Computed values

amorphous silicon oxycarbide with 9% C and no H (modelled as Si42C10O64), reaction Si-C + HBr → Si-Br + H-C of one molecule with one Si-C bond, at one 1.97 Å bond picked for a low product, with the attacked Si bonded to 3 O and 1 C, and the leaving C to 4 Si at angles of 100°, 110° and 111° to the bond, with the molecule beside it, before it reacts | r2SCAN+rVV10 (remark: the glass is a bond-switching model) | distance between the attacked Si and the leaving C: 1.97 angstrom | r(Si_attacked–Br_molecule): 5.15 angstrom | interatomic distance between the reacting molecule's Br and the migrating H: 1.43 angstrom | C(leaving)–H(transferred) distance: 5.30 angstrom
WF6 on fluorinated MgO(111) (13.1 bridging F/nm²), associative (non-dissociative) adsorption at 1.09 nm⁻² | HSE06-D3//r2SCAN+rVV10 (remark: not checked against measurements) | E_ads (negative for stable adsorption): -0.41 eV
amorphous Ga2O3, O atom (bonded to 3 Ga at 1.82 to 1.98 Å) (the lower in coupling of 2 such), defect-free, quenched sample 5 | DFT-r2SCAN (remark: such values missed their lab check; a learned potential made the glass) | C_Q (e²qQ/h) of ¹⁷O: 4.59 MHz | asymmetry parameter η of the electric field gradient tensor: 0.63
otherwise H-saturated Si(110) surface, band of the Si-H stretch of SiH bonded to Ge and two Si (one mode per cell) beside the reacting site before the step GeH4(g) → GeH3* + H* (at two bonded surface atoms (bare Ge and bare Ge)), 1.3 nm² per periodic cell | DFT-PBEsol | mean length of the bonds involved in the stretch: 1.513 angstrom